With GGA-PBEsol, we obtain for Ag1 Bi1 I6 Li2 [R3, no. 146] an average electron effective mass of 0.58 mₑ. Calculations on LiHf2N3 [P-3m1] with DFT-LDA yield an average electron effective mass of 0.60 mₑ. With r2SCAN meta-GGA, we obtain for GaAl2BSb4 [Pm] an average electron effective mass of 0.21 mₑ. With AM05, we obtain for Ca3 O4 Zn1 [Cmmm, no. 65] an average electron effective mass of 0.34 mₑ. Calculations on Cd1 O6 Pb2 Zn3 [C2, no. 5] with r2SCAN+D3(BJ) yield an average electron effective mass of 0.89 mₑ. With GGA-PBEsol, we obtain for In3GaS2Te4 [P1] an average electron effective mass of 0.15 mₑ. Calculations on CsKYInCl6 [R3] with r2SCAN meta-GGA yield an average electron effective mass of 1.08 mₑ. Calculations on Be2 S4 Se1 Zn3 [I-4m2, no. 119] with r2SCAN+D4 yield an average electron effective mass of 0.46 mₑ. With BEEF-vdW, we obtain for Hf1 S4 Se2 Sn2 [P-3m1, no. 164] an average electron effective mass of 0.48 mₑ. Calculations on Cd1 Rh1 Sc1 Zn3 [R3m, no. 160] with HSE06 hybrid DFT yield an average electron effective mass of 0.78 mₑ. Calculations on Cu2CoCrO4 [C2/m] with HISS (remark: doubtful) yield an average electron effective mass of 1.08 mₑ. With vdW-DF-cx, we obtain for Bi1 F6 Rb3 [R3, no. 146] an average electron effective mass of 1.99 mₑ. With mBJ, we obtain for Al2 O7 Si2 [C2/m, no. 12] an average electron effective mass of 0.47 mₑ. Calculations on Sc3AlGeO8 [Cm] with GGA-PBEsol yield an average electron effective mass of 0.71 mₑ. Calculations on In1 Mg2 N4 P1 [Pmn21, no. 31] with HSE06 hybrid DFT yield an average electron effective mass of 0.30 mₑ. With rVV10, we obtain for I6 Li2 Sn1 [R-3, no. 148] (remark: doubtful) an average electron effective mass of 1.04 mₑ. Calculations on Cl6 K3 Sc1 [R-3, no. 148] with revTPSS (remark: doubtful) yield an average electron effective mass of 6.28 mₑ. With BEEF-vdW, we obtain for Al1 Ga2 In2 P5 [R3m, no. 160] an average electron effective mass of 0.09 mₑ. Calculations on BeCdSe2 [Pmn21] with DFT-LDA yield an average electron effective mass of 0.14 mₑ. Calculations on Pb1 Se2 Sr1 [P4/mmm, no. 123] with r2SCAN meta-GGA yield an average electron effective mass of 0.17 mₑ. With MGGAC, we obtain for Al4 As3 P1 [Amm2, no. 38] an average electron effective mass of 0.32 mₑ. With r2SCAN meta-GGA, we obtain for Cd5ZnS5Se [P3m1] an average electron effective mass of 0.15 mₑ. Calculations on MgHfIrIn [F-43m] with PBEsol+D3(BJ)-ATM yield an average electron effective mass of 1.07 mₑ. With r2SCAN+rVV10+SOC, we obtain for I3 Mg1 Tl1 [P21/m, no. 11] an average electron effective mass of 0.51 mₑ.